Calculated properties

RPBE//r2SCAN+rVV10 run on fluorinated monoclinic HfO2(-111), with 18.3 F per nm², reaction Hf(acnac)* + 3 F* → Hf vacancy + HfF3(acnac)(g) (acnac = 4-iminopent-2-en-2-olate) at a top Hf atom (originally bonded to 6 F; already out on the surface, 6.3 Å from its lattice site), in a rebuilt form of the surface, 1.31 nm² cell (remark: not checked against measurements; the surface has many rebuilt forms, and lower ones may exist; the surface is metastable, as it has a lower form) finished: ΔE_des of the etch product = 0.09 eV
r2SCAN+rVV10 run on GaF3(01-12), fivefold site, reaction Ga(CO)2* + 3 F* → Ga vacancy + GaF3(CO)2(g) at a top Ga atom (originally bonded to 5 F), 2.01 nm² cell (remark: not checked against measurements; a state may be metastable) finished: ΔE_des of the etch product = 3.17 eV
r2SCAN+rVV10 run on HfF4(100) with an extra HfF4 formula unit, reaction Hf(Me2amd)3* + F* → HfF(Me2amd)3(g) (Me2amd = N,N'-dimethylacetamidinate) at the added Hf atom (originally bonded to 6 F), 1.52 nm² cell (remark: not checked against measurements; a state may be metastable) finished: ΔE_des of the etch product = 3.61 eV
RPBE//r2SCAN+rVV10 run on fluorinated (110) surface of rutile SnO2 bearing 9.3 F atoms per nm², reaction Sn(C2H5)3* + F* → Sn vacancy + SnF(C2H5)3(g) at a top Sn atom (originally bonded to 5 O and 1 F), 1.29 nm² cell (remark: not checked against measurements; a state may be metastable; sensitive to the slab's thickness) finished: ΔE_des of the etch product = 0.44 eV
HSE06-D3(BJ)//r2SCAN+rVV10 run on CuBr(110), reaction Cu(CO)* + Br* → Cu vacancy + CuBr(CO)(g) at a top Cu atom (originally bonded to 3 Br), 1.78 nm² cell (remark: not checked against measurements; the whole slab distorted, so it may not be the real surface) finished: ΔE_des of the etch product = 2.16 eV
HSE06-D3(BJ)//r2SCAN+rVV10 run on β-ZrF4(100) with one added ZrF4 unit, reaction Zr(PEt3)* + 4 F* → ZrF4(PEt3)(g) at the added Zr atom (originally bonded to 6 F), 1.54 nm² cell (remark: not checked against measurements; a state may be metastable) finished: ΔE_des of the etch product = 2.30 eV
r2SCAN+rVV10 run on CaF2(111), reaction Ca(PMe3)* + 2 F* → Ca vacancy + CaF2(PMe3)(g) at a top Ca atom (originally bonded to 7 F), 1.52 nm² cell (remark: not checked against measurements) finished: ΔE_des of the etch product = 6.27 eV
rev-vdW-DF2//r2SCAN+rVV10 run on α-phase PdCl2(110), reaction Pd(NMe2)* + Cl* → Pd vacancy + PdCl(NMe2)(g) at a top Pd atom (originally bonded to 4 Cl), 1.55 nm² cell (remark: not checked against measurements; another spin state is close in energy) finished: ΔE_des of the etch product = 4.90 eV
rev-vdW-DF2//r2SCAN+rVV10 run on Fe(110) (one adatom), reaction FeCl2(CO)* → FeCl2(CO)(g) at the added Fe atom (originally bonded to 4 Fe), 1.44 nm² cell (remark: not checked against measurements; a ligand lies nearer to the terrace than to the adatom; a state may be metastable) finished: ΔE_des of the etch product = 4.89 eV
r2SCAN+rVV10 run on AgCl(100), reaction Ag(HCOO)* → Ag vacancy + Ag(HCOO)(g) at a top Ag atom (originally bonded to 4 Cl), 1.81 nm² cell (remark: not checked against measurements; the whole slab distorted, so it may not be the real surface) finished: ΔE_des of the etch product = 2.95 eV